First-principles data

Al2 Mg1 O6 Si1 in P-6m2 / vdW-DF-C09 / atomic volume: 9.6 Å^3/atom